Within DFT (PBEsol), Si2CGe in P3m1 is found to have a density of states within about 0.4 eV of the Fermi energy of 0.239 states/eV per atom.
BaZrTe6 in Amm2 was studied in DFT-LDA, where its density of states within about 0.4 eV of the Fermi energy equals 0.403 states/eV per atom.
Within DFT (PBE), Ba3Pb2Ge7 in C2/m (remark: doubtful) is found to have a density of states within about 0.4 eV of the Fermi energy of 0.491 states/eV per atom.
pyrite-type silicon diphosphide was studied in DFT-LDA, where its density of states within about 0.4 eV of the Fermi energy equals 0.138 states/eV per atom.
Within DFT (PBEsol), nitrogen substituting for carbon in HfC (hafnium carbide) in I4/mmm (under +1% of biaxial strain in the (001) plane, 6.25% N) is found to have a density of states within about 0.4 eV of the Fermi energy of 0.146 states/eV per atom.
Within DFT (PBE), ruthenium on a lattice site in Pt (platinum) in Fm-3m (1 in 27) is found to have a density of states within about 0.4 eV of the Fermi energy of 1.559 states/eV per atom.
Within DFT (PBEsol), Hg3SnS4 in Cmmm is found to have a density of states within about 0.4 eV of the Fermi energy of 0.232 states/eV per atom and a highest phonon frequency at q = 0 for the cell used in the calculation of 245.1 cm⁻¹.
Ti2ZrVGe2Si6 in C222 was studied in DFT (PBE), where its density of states within about 0.4 eV of the Fermi energy equals 0.347 states/eV per atom.